DFT results

Formula; Case; Functional; Remark; Result
gaseous GaMe2(NSi2H6); name: (disilylamido)dimethylgallium; r²SCAN-D4//ωB97X-D3(BJ); not checked against measurements; "adiabatic ionization energy 8.28 eV; electron affinity E(optimized neutral) − E(optimized anion) 0.48 eV; negative-ion vertical detachment energy 1.50 eV"
gaseous CuBr; name: copper monobromide; ωB97M-V//ωB97X-D3(BJ); "not checked against measurements; includes a large, rough spin-orbit shift"; adiabatic ionization energy 9.48 eV
gaseous AlCl(NMe2)2; name: chlorobis(dimethylamido)aluminium; PBE0-D3(BJ)//ωB97X-D3(BJ); not checked against measurements; "adiabatic ionization energy 7.74 eV; electron affinity E(optimized neutral) − E(optimized anion) 0.34 eV; negative-ion vertical detachment energy 1.52 eV"
gaseous VF4; name: vanadium tetrafluoride; ωB97M-V//ωB97X-D3(BJ); "not checked against measurements; a structure keeps a stray imaginary mode"; "adiabatic ionization energy 10.72 eV; vertical electron affinity EA_v 2.29 eV; electron affinity E(optimized neutral) − E(optimized anion) 3.21 eV"
gaseous CN; name: cyano radical; CCSD(T)//ωB97X-D3(BJ); -; "adiabatic ionization energy 13.99 eV; electron affinity E(optimized neutral) − E(optimized anion) 3.86 eV"
gaseous TiFCl; name: chlorofluorotitanium; B2GP-PLYP-D3(BJ)//ωB97X-D3(BJ); not checked against measurements; adiabatic ionization energy 7.98 eV
gaseous AsHMe; name: hydrido(methyl)arsenic; r²SCAN-D4//ωB97X-D3(BJ); -; adiabatic ionization energy 8.68 eV
gaseous FeOF2; name: difluorooxoiron; B2GP-PLYP-D3(BJ)//ωB97X-D3(BJ); "not checked against measurements; spin-contaminated; an electronic state is unsure; a ground state's spin is unsure"; adiabatic ionization energy 11.49 eV
gaseous WCl2(OH); name: dichloro(hydroxo)tungsten; ωB97M-V//ωB97X-D3(BJ); "not checked against measurements; a ground state's spin is unsure"; "adiabatic ionization energy 7.70 eV; electron affinity E(optimized neutral) − E(optimized anion) 1.26 eV; negative-ion vertical detachment energy 1.37 eV"
gaseous GeFBr; name: bromofluorogermylene; r²SCAN-D4//ωB97X-D3(BJ); not checked against measurements; "adiabatic ionization energy 10.25 eV; vertical electron affinity EA_v 1.09 eV; electron affinity E(optimized neutral) − E(optimized anion) 1.32 eV; negative-ion vertical detachment energy 1.50 eV"
gaseous CuFCl; name: chlorofluorocopper; B2GP-PLYP-D3(BJ)//ωB97X-D3(BJ); "not checked against measurements; a ground state's spin is unsure"; adiabatic ionization energy 11.67 eV
gaseous AsMe3; name: trimethylarsine; r²SCAN-D4//ωB97X-D3(BJ); -; adiabatic ionization energy 7.86 eV
gaseous ZrClI; name: chloroiodozirconium; ωB97M-V//ωB97X-D3(BJ); not checked against measurements; adiabatic ionization energy 7.12 eV
gaseous SeCl(OiPr); name: chloro(isopropoxo)selenium; PBE0-D3(BJ)//ωB97X-D3(BJ); "not checked against measurements; the ion is at best metastable"; adiabatic ionization energy 8.31 eV
gaseous C5F12; name: perfluoropentane; ωB97M-V//ωB97X-D3(BJ); -; adiabatic ionization energy 11.82 eV
gaseous CoI(CO); name: carbonyliodocobalt; PBE0-D3(BJ)//ωB97X-D3(BJ); "not checked against measurements; a ground state's spin is unsure"; adiabatic ionization energy 8.45 eV
gaseous SiH2(SiMe3); name: dihydrido(trimethylsilyl)silicon; CCSD(T)//ωB97X-D3(BJ); -; adiabatic ionization energy 7.11 eV
gaseous CoF2(NH2); name: amidodifluorocobalt; B2GP-PLYP-D3(BJ)//ωB97X-D3(BJ); "not checked against measurements; a ground state's spin is unsure"; adiabatic ionization energy 10.09 eV
gaseous CF3CF2CF2OCH2; -; ωB97M-V//ωB97X-D3(BJ); not checked against measurements; adiabatic ionization energy 7.97 eV
gaseous Cu(OAc)2; name: bis(acetato)copper; ωB97M-V//ωB97X-D3(BJ); not checked against measurements; "adiabatic ionization energy 9.26 eV; vertical electron affinity EA_v 1.01 eV"
gaseous Sr; name: strontium atom; ωB97M-V//ωB97X-D3(BJ); not checked against measurements; adiabatic ionization energy 5.76 eV
gaseous Mn(MeCp)(CO)3; name: tricarbonyl(methylcyclopentadienyl)manganese; r²SCAN-D4//ωB97X-D3(BJ); the double hybrid and the other functionals disagree; adiabatic ionization energy 7.77 eV
gaseous InH(SMe); name: hydrido(methanethiolato)indium; ωB97M-V//ωB97X-D3(BJ); not checked against measurements; adiabatic ionization energy 6.68 eV
gaseous Cr(acac)3; name: tris(acetylacetonato)chromium; B2GP-PLYP-D3(BJ)//ωB97X-D3(BJ); "not checked against measurements; a ground state's spin is unsure"; "adiabatic ionization energy 7.58 eV; electron affinity E(optimized neutral) − E(optimized anion) 0.39 eV; negative-ion vertical detachment energy 2.11 eV"